crystal; symmetry; system; method; result
tetragonal Hg4S3Te; #115; cell parameters taken from Cd4S3Te; r2SCAN meta-GGA; "mean nearest-neighbour distance 2.593 Å; ⟨d_NN⟩ (Hg site, 4-fold coordination) 2.621 Å"
NbRu2In; R-3m; on the lattice of CrRu2In; DFT (PBEsol); "mean nearest-neighbour distance 2.654 Å; ⟨d_NN⟩ (Nb site, 8-fold coordination) 2.656 Å"
TiAlSb; P4/nmm; on the lattice of TiGaSb; r2SCAN meta-GGA; "mean nearest-neighbour distance 2.728 Å; ⟨d_NN⟩ (Al site, 8-fold coordination) 2.767 Å"
tetragonal CaCoP2Rh; #119; +3% shear deformation between [110] and [001]; r2SCAN meta-GGA; "mean nearest-neighbour distance 2.442 Å; shortest Rh–neighbor distance in the first coordination shell 2.309 Å; distance from Rh to its farthest first-shell neighbor 2.325 Å"